First-principles data

Al2SiO5/GaN(0001) interface with a nearby nitrogen vacancy, 3.5 Å into the GaN from interface 2 (N-face (000-1) GaN against Al2SiO5), site bonded to 4 Ga by HSE06 (remark: one site in one model) → integrated spin density in charge state +2 1 μB, R_min(Ga-Ga) across the vacancy (charge +2) 3.34 angstrom, highest Hirshfeld atomic spin density, on Ga, q = +2 0.21 μB
N_O near the Al2O3/Al0.25Ga0.75N(0001) interface, 4.7 Å deep in a-Al2O3 on Ga-face Al0.25Ga0.75N (0001), interface 1, 3 Al neighbours by HSE06 (remark: one site in one model) → integrated spin density in charge state 0 1 μB, d_min of the N atom (bond to Al, q = 0) 1.853 angstrom, intrinsic atomic orbital charge, N atom, q = 0 -0.77 e, highest Hirshfeld atomic spin density, on N, q = 0 0.74 μB
H interstitial defect in the vicinity of the orthorhombic HfO2(100)/a-SiO2 interface, host a-SiO2, depth from interface 1: 1.9 Å, bonded neighbors: 1 O at q = +1, 1 Si at q = -1 by HSE06 (remark: one site in one model; the H stays a proton, with its electrons on the stack's own atoms) → integrated spin density in charge state 0 1 μB, d_min of the H atom (bond to O, q = 0) 0.970 angstrom, intrinsic atomic orbital charge, H atom, q = 0 0.41 e, highest Hirshfeld atomic spin density, on Hf, q = 0 0.46 μB
H at an S vacancy near the interface of hexagonal BN with monolayer MoS2, 1.5 Å inside the MoS2 monolayer, measured from interface 1 by HSE06+D3(BJ) (remark: one site in one model) → integrated spin density in charge state -2 1 μB, d_min of the H atom (bond to Mo, q = -2) 1.827 angstrom, intrinsic atomic orbital charge, H atom, q = -2 -0.17 e, highest Hirshfeld atomic spin density, on Mo, q = -2 0.67 μB
interstitial In near the a-HfO2/a-InGaZn4O7 interface, 2.7 Å into the amorphous HfO2 from interface 1, bonded to 5 O at charge +3, bonded to 2 Hf + 3 O at charge +1 by HSE06 (remark: one site in one model) → integrated spin density in charge state +3 0.00 μB, d_min of the In atom (bond to O, q = +3) 2.028 angstrom, intrinsic atomic orbital charge, In atom, q = +3 1.12 e
O vacancy close to the SiO2/Si0.25Ge0.75(001) interface, with unstrained Si0.25Ge0.75, site in the amorphous SiO2 film, 1.5 Å off interface 1, CN = 2 (Si) by HSE06 (remark: one site in one model) → integrated spin density in charge state +2 0.00 μB, R_min(Si-Si) across the vacancy (charge +2) 4.42 angstrom
interstitial O near the interface of amorphous HfO2 on monolayer WSe2, 0.2 Å into the monolayer WSe2 from interface 1, bonded to 1 Hf + 1 Se at charge 0, bonded to 3 Hf at charge -2 by HSE06+D3(BJ) (remark: one site in one model; the defect moves or rebonds away from this site; its depth differs with its charge) → integrated spin density in charge state -2 0.00 μB, d_min of the O atom (bond to Hf, q = -2) 2.024 angstrom, intrinsic atomic orbital charge, O atom, q = -2 -0.81 e
one H atom on free-standing monolayer h-BN with a four-atom hole (one B and its three neighbours), at the transition state for passing through by r2SCAN+rVV10 (remark: bonds of the sheet break open) → total spin magnetic moment 1 μB
near-interface V_Al in a pseudomorphic Al0.5Ga0.5N/GaN(0001) heterostructure, 1.0 Å from interface 2 into the Al0.5Ga0.5N facing the N-polar (000-1) face of GaN, bonded to 4 N by HSE06 (remark: one site in one model) → integrated spin density in charge state -2 1 μB, R_min(N-N) across the vacancy (charge -2) 3.47 angstrom, highest Hirshfeld atomic spin density, on N, q = -2 0.74 μB
interstitial Ga near the interface of amorphous SiO2 on amorphous InGaZnO4 (model 2), depth 0.9 Å in amorphous InGaZnO4 measured from interface 2, bonds to 5 O in the +3 charge state and to 3 O and 1 Si in the +1 state by HSE06 (remark: one site in one model) → integrated spin density in charge state +3 0.00 μB, d_min of the Ga atom (bond to O, q = +3) 1.876 angstrom, intrinsic atomic orbital charge, Ga atom, q = +3 1.10 e
Ga-site vacancy close to the interface of SiO2 on the polar GaN faces, 6.0 Å into the GaN from interface 1 (Ga-face (0001) GaN against SiO2), site bonded to 4 N by HSE06 (remark: one site in one model) → integrated spin density in charge state -3 0.00 μB, R_min(N-N) across the vacancy (charge -3) 3.41 angstrom
C on Ga's site with added H near the interface of Al2O3 on cation-terminated In0.5Ga0.5As(001), 2.9 Å into the In0.5Ga0.5As from interface 1, the upper cation-terminated (001) face of In0.5Ga0.5As against Al2O3 by HSE06 (remark: one site in one model) → integrated spin density in charge state -1 1 μB, highest Hirshfeld atomic spin density, on As, q = -1 0.21 μB
excess Ag atom in a SiC:H dielectric with 42% H, +1 charge state, average over supercells by r2SCAN (remark: the glass is a bond-switching model) → total magnetisation at the starting point of the migration path 0.0 μB, minimum Ag–neighbour separation at the beginning of the migration path 1.90 angstrom, elastic strain energy of the glass network at the start of migration 0.27 eV
O at an interstitial site near the interface between the MoS2 monolayer and its amorphous Al2O3 overlayer, 0.4 Å into the monolayer MoS2 from interface 1, bonded to 1 S at charge 0, bonded to 2 Al + 1 H at charge -2 by HSE06+D3(BJ) (remark: one site in one model; the defect moves or rebonds away from this site; its depth differs with its charge) → integrated spin density in charge state -1 1 μB, d_min of the O atom (bond to H, q = -1) 0.964 angstrom, intrinsic atomic orbital charge, O atom, q = -1 -0.56 e, highest Hirshfeld atomic spin density, on O, q = -1 0.53 μB
a C dangling bond (backed by three C, a C on a Si site of the top layer) with added O near the interface of SiO2 on the polar faces of 4H-SiC (model 4), 1.1 Å into the 4H-SiC from interface 1, the Si face, (0001), of 4H-SiC against SiO2 by HSE06 (remark: one site in one model; the passivant also bonds to other atoms; the defect moves or rebonds away from this site) → integrated spin density in charge state +1 0.00 μB, d_min of the O atom (bond to C, q = +1) 1.309 angstrom, intrinsic atomic orbital charge, O atom, q = +1 -0.33 e
substitutional defect P_O in an unsupported BiOCl sheet one monolayer thick by HSE06 (remark: such sites, shapes and spins missed their lab check) → total spin moment, charge state +2 1 μB, nearest-neighbour P–O distance in charge state +2 1.59 angstrom, Bader charge on P (q = +2) 0.66 e, total spin moment, charge state +1 0.0 μB, nearest-neighbour P–O distance in charge state +1 1.61 angstrom, Bader charge on P (q = +1) 0.43 e